Calculations on a hexagonal GdPt2Sn(10-11) slab [#194] with r2SCAN yield a surface formation energy of 1.35 J m⁻².